DFT results

[PBEsol] La2NiCuGe2 (P-6m2), Zr substituting for La, 1 in 8: density of states N(E) averaged over approximately EF ± 0.4 eV = 0.725 states/eV per atom
[PET-OMat-S (machine-learned potential)] MnGa2S2Se2 (P1, #1), neutral selenium-on-sulfur antisite defect (site 1 of 2), 35-atom cell, μi = μi(pure element): E_form = 0.21 eV
[HSE06] FePd3Ni4 (I4/mmm): density of states N(E) averaged over approximately EF ± 0.4 eV = 0.332 states/eV per atom, spin polarisation near the Fermi level = -37.15 %, maximum atom-resolved spin moment = 3.529 μ_B
[r2SCAN] BeGeN2 (I-42d), (110) surface, 8.9 Å film: electron affinity (EA) = 3.72 eV
[BEEF-vdW] MgZrNi2, thin (010)-oriented layer, thickness: approx. 10 Å, indexing: ordered cell, substitution: In for outermost Mg: E_vac − EF = 4.25 eV
[PBEsol] YbFe2(10-10) slab (P63/mmc, #194), 4.3 Å thick film: average distance from each atom to its closest neighbor = 2.492 Å, geometric slab thickness excluding atomic radii = 3.382 Å, minimum distance between any two atoms = 2.249 Å
[HSE06] Na2Cu3Ge4O12 (P-1, #2), silicon replacing germanium (5-fold site), 1 of 8 replaced (remark: not the ground state): total spin magnetic moment of the cell = 6 μ_B, maximum atom-resolved spin moment = 0.779 μ_B
[r2SCAN] Sr2Pt2Pd2P3(100) slab (I-4m2, #119), 6.3 Å thick film: surface energy σ = 1.22 J m⁻²